Calculated properties

Q: What does r²SCAN give for the (001) surface of Cs2CaF4 (I4/mmm) (22.1 Å film) (remark: doubtful)?
A: The calculated band gap is 6.16 eV.

Q: What does HSE give for Fe2KLaO6 (P4/mmm, tetragonal)?
A: The density of states within about 0.4 eV of the Fermi level is 0.084 states/eV per atom and the largest spin moment on one atom is 3.608 μB.

Q: What does PET-OMat-S (machine-learned potential) give for InPtZr (F-43m, cubic)?
A: The volume is 22.3 Å³ per atom.

Task: estimate the HSE result for a (100)-oriented film of Co2NiTa (approx. thickness 9 Å, Cu instead of the outermost Co).
Answer: calculated band gap 0.00 eV